Simulation summary

Compound; Space group; Functional; Remark; Formation energy per atom [eV per atom]
AuAg₂Li₃F₆; C2/m; DFT-PBEsol; -; -1.90
SbAl₃As₄; P3m1; PET-OMAD-S (machine-learned potential); -; -0.18
ZnCaSr₂Ba; P4/mmm; DFT-PBEsol; -; 0.00
Sn₂V₅Zr; P4̄m2; DFT-HSE06; doubtful: it includes the strain energy of another functional's geometry; -0.09
Al₃CuNiPt; P4mm; r2SCAN+rVV10; -; -0.63
BeMgCd2Te3Se; Cm; AM05; -; -0.51
BaSn2; P63/mmc; r2SCAN+SOC; -; -0.65
PtMo₂Nb; P4/mmm; DFT-PBEsol; -; -0.17
HgPb₃SeTe₃; Amm2; PET-MAD-S 1.6 (machine-learned potential); -; -0.43
Mg2HgZnSe4; I-42m; DFT-HSE06; -; -1.00
RbHgBiBr3Cl3; P1; DFT-r2SCAN; -; -1.21
RuLiF₆; P312; DFT-PBEsol; -; -2.09